Calculations on BaAl2Ti2O8 (space group P-3) with r2SCAN meta-GGA yield a band-gap shift per unit pressure of 16.1 meV/GPa, a theoretical dE_g/d ln V of -1.22 eV, a theoretical derivative of the smallest direct gap with respect to ln V of -1.26 eV and a K of 76.3 GPa.
With r2SCAN+U, we obtain for perovskite scandium chromite a 3d orbital population per Sc atom (occupied states) of 1.2, a scandium 3d band centre (filled states only, valence band top at zero) of -3.73 eV, a 3d orbital population per Cr atom (occupied states) of 4.1, a chromium 3d band centre (filled states only, valence band top at zero) of -2.26 eV, a 2p orbital population per O atom (occupied states) of 5.0 and an oxygen 2p band centre (filled states only, valence band top at zero) of -3.46 eV.
With r2SCAN meta-GGA, we obtain for Th(SeO3)(SeO4) (space group P21/c) an average volume per atom of 15.0 A^3/atom.
Calculations on YFeRu (space group Imma, #74) with r2SCAN meta-GGA yield an yttrium electric field gradient (V_zz) of -1.07 ×10²¹ V/m², an Y quadrupolar asymmetry parameter η_Q of 0.16, an iron electric field gradient (V_zz) of -4.18 ×10²¹ V/m², a Fe quadrupolar asymmetry parameter η_Q of 0.27, a ruthenium electric field gradient (V_zz) of -6.39 ×10²¹ V/m² and a Ru quadrupolar asymmetry parameter η_Q of 0.03.